DFT results

DFT-LDA run on Ta2NbGe2 (space group P4/mbm, tetragonal), (100)-oriented surface, 6.8-Å-thick slab finished: work function = 4.71 eV
MS0 run on Mg3IrAu2 (space group P4/mmm, tetragonal), (110)-oriented surface, 8.8-Å-thick slab finished: work function = 4.29 eV
HSE run on AuBi2As, (11-20) film, about 10 Å thick (on the ordered crystal's own axes), with Cu for the outermost Au finished: work function = 4.33 eV
optPBE-vdW run on ZrRh5Al4, (101) film, about 9 Å thick (on the ordered crystal's own axes) finished: work function = 4.11 eV
DFT-LDA run on Pd3In2Sb (space group Cmcm, orthorhombic), (100)-oriented surface, 12.2-Å-thick slab finished: work function = 4.39 eV
rev-vdW-DF2 run on Pd2Au5Ag2, thin film exposing the (001) face, slab thickness of about 8 Å, indexed in the ordered cell, Au atoms nearest the surface replaced with Cu finished: work function = 4.70 eV
vdW-DF-C09 run on PtSeTe (space group P-3m1, trigonal), two-dimensional crystal, 3-layer finished: work function = 5.14 eV
GGA-PBEsol run on Y2CoAl4Ge2, thin film exposing the (001) face, slab thickness of about 10 Å, indexed in the ordered cell, Y atoms nearest the surface replaced with La finished: work function = 2.38 eV
r²SCAN run on LiLaSn2 (space group Cmcm, orthorhombic), (100)-oriented surface, 11.3-Å-thick slab finished: work function = 3.28 eV
HSE run on TlCuF3 (space group I4/mcm, tetragonal), (100)-oriented surface, 8.9-Å-thick slab finished: work function = 6.35 eV
HSE run on CaPtGe (space group P-62m, hexagonal), (10-10)-oriented surface, 18.2-Å-thick slab finished: work function = 2.83 eV
BLYP run on YTi2Ru3 (space group P4/mmm, tetragonal), (110)-oriented surface, 4.4-Å-thick slab finished: work function = 3.22 eV